- 4H-carborundum, O interstitial defect adjacent to an As substitutional on Si, 4H polytype, charge 0, spin 1/2, on the quasi-cubic site of Si, about C1 symmetry, nucleus: C with 4 Si at 1.88 to 1.90 Å, 3.6 Å from the atom with the most spin: HSE06 (remark: this charge is never the stable one; probably depends on the cell's size) isotropic ¹³C hyperfine coupling a 32.4 MHz, axial ¹³C hyperfine coupling b (A∥ = a + 2b) 0.27 MHz, net spin on the atom (in its Voronoi cell) 0.006 electrons, net s spin on the atom (in its PAW sphere) 0.004 electrons